Calculated properties

Task: estimate the r2SCAN result for the 36 Ga atoms in amorphous InGaO_x (In/Ga = 1/1) (no defects, quench #8) (remark: not checked against measurements; a learned potential made the glass).
Answer: standard deviation of per-atom Ga 1s binding-energy shifts in the initial-state approximation 0.28 eV, lowest Ga 1s binding energy relative to the mean over Ga atoms (initial state) -0.42 eV and maximum initial-state Ga 1s CLS (site BE minus the atoms' mean BE) 0.61 eV

Task: estimate the HSE06 result for O_i in the interfacial region of Al2O3 on Si(001) (1.9 Å into the Si from interface 2, lower (001) face of Si against Al2O3, bonded to 2 Si at charge 0 and to 2 Si at charge -2) (remark: one site in one model; a metastable level; includes a wider rearrangement of the stack; its rebonding leaves an atom further out short of a bond; not converged with the cell's size; its depth differs with its charge; this method missed its lab check).
Answer: -1/-2 CTL with respect to the VBM of Si 1.05 eV, E_CBM(Si) − ε(-1/-2) 0.08 eV, Fermi level above the amorphous Al2O3 VBM at which charge states -1 and -2 have equal formation energy 4.47 eV and trap level (-1/-2) below EC of a-Al2O3 0.97 eV

Task: estimate the PBEsol on HSE06 geometries result for W_Si in Si (charge -1, spin 1/2, about D2d symmetry, nucleus: Si with 4 Si at 2.35 to 2.36 Å, 7.71 Å from the atom with the most spin, mean of 4 alike).
Answer: ∫(ρ↑ − ρ↓) dV over the atom's Voronoi cell 0.003 electrons

Task: estimate the HSE06 on r²SCAN geometries result for an In atom (neighbours O at 2.09, 2.12, 2.18, 2.19 and 2.31 Å; H at 2.06 Å; nearest metal Zn at 3.12 Å; 2.06 Å from the defect) at an O vacancy holding one H (charge 0; as H on metal; the missing O was bonded to 1 In and 2 Zn; nearest metals Zn at 1.9 Å, In at 2.2 Å, Zn at 2.2 Å, In at 2.8 Å and Zn at 3.1 Å) in amorphous In-Ga-Zn oxide (In:Ga:Zn = 2:1:3) (remark: a learned potential made the glass; it may ionize in a larger cell; this form is never the stable one in HSE06).
Answer: site-projected s spin magnetisation (PAW sphere) 0.003 electrons, p-electron spin moment of the atom within its PAW sphere 0.005 electrons and spin-up minus spin-down d occupation in the atom's PAW sphere 0.003 electrons

Q: What does r²SCAN ΔSCF on r²SCAN+rVV10 geometries give for a C atom (bonded to H, 2 C and Pt; one of 3 alike) of intact adsorbed Pt(MeCp)Me3 on bare α-Al2O3(0001) (coverage 0.73 per nm²) (remark: not checked against measurements)?
A: The core-level C 1s binding-energy shift (relative to C bonded to H, 2 C and Pt in gaseous Pt(MeCp)Me3, a mean over 3 such atoms) is -0.01 eV, the initial-state part of the C 1s shift (relative to C bonded to H, 2 C and Pt in gaseous Pt(MeCp)Me3, a mean over 3 such atoms) is 0.75 eV and the final-state (screening) part of the C 1s shift (relative to C bonded to H, 2 C and Pt in gaseous Pt(MeCp)Me3, a mean over 3 such atoms) is -0.76 eV.

Task: estimate the ωB97M-V//ωB97X-D3(BJ) result for the gas-phase conversion of SiH(CH3)3 to CH3Si(CH3)2PH2 via protonolysis by PH3 with release of H2.
Answer: Eckart tunneling coefficient of the highest-lying transition state at 100 °C 12, Eckart tunneling coefficient of the highest-lying transition state at 200 °C 3.4, Eckart tunneling coefficient of the highest-lying transition state at 300 °C 2.1 and Eckart tunneling coefficient of the highest-lying transition state at 400 °C 1.7

Q: What does RPBE//rev-vdW-DF2 give for the reaction MoCp(CO)2(NO)* → Mo(cyclo[CCHCHCHCH])(CO)2(NO)* + H* on Mo(321) precovered with 10.8 H per nm² (lateral cell area: 1.67 nm²)?
A: The apparent activation barrier, referenced to the gas-phase reactant is 0.35 eV and the transition-state destabilization relative to the clean surface, both energies referenced to the gas (positive = less stable) is 2.24 eV.

Task: estimate the RPBE//r²SCAN+rVV10 result for the reaction C(CH3)3* → H* + CH2C(CH3)2(g) (β-hydride elimination; the group's β H atom goes to the Ga atom that bore the alkyl) at a threefold atom at the trench's edge and the dimer atom that it bears (Ga-C(CH3)3 and bare As) on otherwise bare β2(2×4)-reconstructed GaAs(001) surface (lateral cell area of 2.55 nm²) (remark: not checked against measurements).
Answer: reaction energy ΔEr to the isolated products 0.42 eV, reaction energy with products still adsorbed 0.69 eV and E_des (product) -0.27 eV

Q: What does LAK on r²SCAN geometries give for an In atom (neighbours O at 2.13, 2.15, 2.22, 2.36 and 2.64 Å; H at 1.70 Å; nearest metal Zn at 2.87 Å; 1.7 Å from the defect) at interstitial H (charge -1; as H on metal; nearest metals In at 1.7 Å, Ga at 2.5 Å, Ga at 3.1 Å, Ga at 3.1 Å and In at 3.2 Å) in amorphous oxide with a metal composition of In:Ga:Zn = 1:2:1 (remark: such values missed their lab check, which had only other elements; a learned potential made the glass; usually not the lowest form at this charge)?
A: The nuclear quadrupole interaction constant C_Q(¹¹⁵In) is -474 MHz and the electric-field-gradient (EFG) asymmetry η is 0.56.

Task: estimate the rev-vdW-DF2 result for adsorbed H2 on Ir(111) (cyclopentadienyl precoverage 1.2 nm⁻²) (lateral cell area: 1.61 nm²) (remark: this method missed its lab check on clean surfaces; the clean surface's cell may differ in width).
Answer: ΔE_ads relative to the clean surface (positive = weaker adsorption) -0.04 eV

Q: What does r²SCAN+rVV10 give for the reaction Ga(CF3COO)2* + F* + CF3COOH(g) → Ga(CF3COO)3* + HF(g) at a top Ga atom (originally bonded to 5 F) on GaF3(01-12) at its fivefold site (A = 2.01 nm² per surface cell) (remark: not checked against measurements; a state may be metastable)?
A: The reaction energy of ligand uptake is 0.52 eV.

Q: What does r²SCAN+rVV10 give for rhodium (100) surface, bare before adsorption, with 7.0 × 10¹⁴ Br atoms/cm² adsorbed (A = 1.15 nm² per surface cell) (remark: from a provisional projection; its electronic state is in doubt; r2SCAN+rVV10's magnetism here may be an artefact)?
A: The ICOHP(Br-Rh), mean for added Br bonded to 4 Rh is -1.38 eV and the average Br–Rh ICOBI of added Br atoms coordinated to 4 Rh is 0.20.

Q: What does DD-PBE0 on HSE06 geometries give for the (Sc_Ga + Li_Ga) complex in GaN (charge -1, spin 1/2, about C1 symmetry, nucleus: Ga with 4 N at 1.93 to 1.95 Å, 1.94 Å from the atom with the most spin, the higher in isotropic coupling's size of 2 such) (remark: the isotropic part lacks core polarization)?
A: The A_iso(⁶⁹Ga) is -95.8 MHz and the axial hyperfine coupling constant b of ⁶⁹Ga (with A∥ = a + 2b) is -0.89 MHz.

Task: estimate the DD-r²SCAN result for the (S_N + O_N) complex in AlN (global-minimum configuration found for each charge state) (remark: the pair may not be bound; not checked against measurements).
Answer: lowest eigenvalue of the elastic dipole tensor in charge state +2, with the Fermi level at the VBM (positive for lattice expansion) 10.2 eV, second-largest principal value of the elastic dipole tensor Pij at q = +2 with the Fermi level at the valence band edge (positive sign for expansion) 10.3 eV and largest principal value of the elastic dipole tensor in charge state +2 with the Fermi level at the VBM (positive for lattice expansion) 24.5 eV

Q: What does r²SCAN-D4/SMD//B3LYP-D4 give for the aqueous cleavage of the Si-P bond of Si(OH)3-PH2 (a cluster model of phosphorus-doped silicon) by water (3 further explicit waters, in pure water, an alternative to the lowest path found, direct path with no adduct) (remark: this method missed its lab check)?
A: The ΔG‡ at 25 °C (maximum rise in G from the reactants or any prior minimum) is 82.7 kJ/mol.

Q: What does LAK on r²SCAN geometries give for a Zn atom (bonded to 4 O; 3.91 Å from the defect) at an O vacancy holding one H (charge +1; as H on metal; the missing O was bonded to 4 Zn; nearest metals Zn at 1.6 Å, Zn at 2.0 Å, Zn at 2.1 Å, Zn at 2.9 Å and Zn at 3.5 Å) in amorphous GaZnO_x (Ga/Zn = 1/5) (remark: such values missed their lab check; a learned potential made the glass; the sign means little, as η is near 1)?
A: The ⁶⁷Zn NQCC (C_Q) is -20.6 MHz.

Task: estimate the r²SCAN+rVV10//rev-vdW-DF2 result for Al(CH3)3 adsorbed on aluminum-terminated Al3Ta(110) after deposition of 17.2 at./nm² of aluminum (lateral cell area: 1.4 nm²) (remark: the same calculation in rev-vdW-DF2 missed its lab check on clean surfaces).
Answer: E_ads (negative if bound) -0.72 eV

Q: What does RPBE ΔSCF on r²SCAN+rVV10 geometries give for an O atom (bonded to H and C, and to Cu of the surface; donating an H bond to O) of intact adsorbed acetylacetone (enol) on clean Cu(100) surface (surface concentration Γ = 0.99 nm⁻²) (remark: its lab check passed, but had no case like this)?
A: The O 1s core-level binding energy relative to EF (calibrated against one experimental peak) is 532.15 eV.

Q: What does rev-vdW-DF2//r²SCAN+rVV10 give for initially clean InP(110) with 6.1 adsorbed HCl molecules per nm² (A = 1.47 nm² per surface cell) (remark: a rebuilt layer, which a real surface needn't reach; r2SCAN+rVV10 missed its lab check on level shifts)?
A: The change in vacuum level on surface modification, aligned to the potential in the slab interior is 1.58 eV.

Task: estimate the LDA on r²SCAN+rVV10 geometries result for a short-circuited Pt(111)/wurtzite AlN(0001)/Pt(111) capacitor (8 cation planes thick, fcc Pt strained to fit the film, abrupt single-domain model, with 2/3 N added for each outermost cation at its top interface, polarized toward the top interface) (remark: not checked against measurements; an electrode reconstructed; an electrode reconstructed in the reference capacitor).
Answer: electron barrier shift ΔΦe at the upper interface (nonstoichiometric minus stoichiometric) -0.14 eV

Task: estimate the r2SCAN result for diffusion of the pair of substitutional P and a vacancy on Al sites along the Σ5 (310)[001] symmetric tilt grain boundary in CsCl-type IrAl (remark: not checked against measurements).
Answer: Em along [001] 1.54 eV

Task: estimate the ωB97M-V/SMD//B3LYP-D4 result for the F⁻ cleavage of the Si-O bond in Si(C2H5)(CH3)2-OSiH3 in aqueous solution, a cluster representing a silylated oxide or low-k film (3 extra explicit H2O, [etchant] = 1 M, associative pathway) (remark: this method missed its lab check).
Answer: ΔE_elec of the reactant complex vs. separated reactants -29.8 kJ/mol, electronic energy of transition state 1 (silicon–fluorine bond formation) referenced to the infinitely separated reactants 16.3 kJ/mol, electronic energy of the intermediate adduct with respect to the isolated reactants 4.0 kJ/mol, electronic energy of the second transition state (Si–O bond breaking) with respect to the isolated reactants 9.0 kJ/mol and E_elec(PC) rel. to isolated reactants -3.2 kJ/mol

Q: What does r²SCAN+rVV10 give for MgCp2 adsorbed on chlorinated rutile TiO2(110), with 2.6 terminal Cl and 2.6 bridging Cl per nm² (molecular adsorption, coverage 0.87 nm⁻²) (remark: not checked against measurements; depends on the slab's thickness)?
A: The adsorption energy E_ads (negative = exothermic) is -1.01 eV.

Task: estimate the r2SCAN result for an O atom (bonded to 1 In, 1 Ga and 1 Zn at 1.84 to 2.17 Å) in amorphous In-Ga-Zn oxide (In:Ga:Zn = 2:3:1) (defect-free, quenched sample 6) (remark: such values missed their lab check; a learned potential made the glass).
Answer: ¹⁷O quadrupolar coupling constant C_Q 4.80 MHz and electric-field-gradient (EFG) asymmetry η 0.21

Task: estimate the PBEsol on HSE06 geometries result for O on C's site next to Sn on C's site in C in Fd-3m (charge -1, spin 1/2, about C1 symmetry, nucleus: O with 1 C at 1.30 Å and 1 Sn at 1.84 Å, part of the defect, 1.87 Å from the atom with the most spin).
Answer: isotropic hyperfine interaction with the oxygen-17 nucleus -160 MHz, anisotropic ¹⁷O hyperfine coupling constant b (A∥ = a + 2b) -11.6 MHz, e²qQ/h for ¹⁷O -8.67 MHz and ∫(ρ↑ − ρ↓) dV over the atom's Voronoi cell 0.092 electrons

Q: What does BEEF-vdW on rescaled rev-vdW-DF2 geometries give for Sc in place of one Si atom 2.3 Å below the Mo/Si-terminated tetragonal MoSi2(110) surface (remark: the same calculation in rev-vdW-DF2 missed its lab check on pure metals)?
A: The substitutional formation energy E_form (Sc supplied by solid scandium, Si removed to solid silicon) is 1.09 eV and the segregation energy E_seg with respect to the same type of site at a depth of 4.5 Å (negative if this site is favoured) is -0.09 eV.

Task: estimate the HSE06 result for a single-atom Al adsorbate on free-standing puckered GeSe monolayer (remark: the same atoms are lower as another defect; not checked against measurements).
Answer: binding energy of the free neutral atom to the sheet (positive if bound) 1.80 eV

Q: What does HSE06 give for Fe_B in Al7BN8 in Cm, No. 8 (chemically ordered alloy)?
A: The r_min(Fe–N), charge state q = -3 is 2.06 Å and the displacement of Fe from the lattice site in charge state -3 is 0.09 Å.

Task: estimate the LAK ΔSCF on r²SCAN geometries result for an In atom (neighbours O at 2.17, 2.18, 2.18, 2.20, 2.22 and 2.29 Å; nearest metal Zn at 3.15 Å) in amorphous In-Zn oxide (In:Zn = 1:5) (defect-free, quenched sample 4) (remark: not checked against measurements; a learned potential made the glass).
Answer: In 3d XPS binding energy shift vs. the mean over In atoms in the defect-free film -0.26 eV

Q: What does r²SCAN-D4/SMD//B3LYP-D4 give for the transformation of SiHF2(SiH3) plus S(O)2(OH)(OOH) into SiHF2(OSiH3) plus H2SO4 under aqueous conditions (in pure water, 1 M undissociated molecules, continuum solvation only) (remark: checked against only a few measurements)?
A: The Gibbs free energy change for the reaction at 25 °C is -556.8 kJ/mol.

Q: What does PBEsol on r²SCAN geometries give for the recoil ejection of Cl from the surface of initially bare Al(100), then modified (added Cl: 0.8 per nm²) (kick along the outward normal to the Cl atom, which has 2 Cl-Al bonds to the surface and is outermost, 1.27 nm² cell at 0 K) (remark: the same calculation in r2SCAN missed its lab check on differences between elements' cohesive energies)?
A: The frozen-geometry removal energy E_rem of neutral Cl is 3.69 eV.

Task: estimate the r²SCAN+rVV10 result for a surface Y atom (bonded to 4 O and 2 F, and to Cl of the adsorbate; 0.9 Å below the adsorbate-free surface's top heavy atom) beside reacted SiMe3Cl (split into C3H9Si (on O) and Cl (on Y)) on fluorinated bixbyite Y2O3(111), with 3.1 bridging F per nm² (coverage 0.52 per nm²) (remark: other products may be lower).
Answer: length of the shortest yttrium–oxygen bond 2.11 Å, longest Y–O bond length 2.55 Å, length of the shortest yttrium–fluorine bond 2.43 Å, longest Y–F bond length 2.48 Å and d(Y–Cl_ads) 2.90 Å